Computed values

We ran HSE06 ΔSCF on r²SCAN geometries on a metal with a share of the trapped electrons at interstitial H (charge -1; with two electrons trapped on metals) in amorphous InGaZnO4 of low density (4.75 g/cm³) (remark: not checked against measurements; a learned potential made the glass; some sites may ionize in a larger cell; some sites aren't minima in HSE06; most sites include a lasting rearrangement of the glass; most sites are probably less stable than at charge +1) and found that its Ga 2p binding energy shift scatter (1σ, 6 sites where the selected atom is Ga) is 0.25 eV.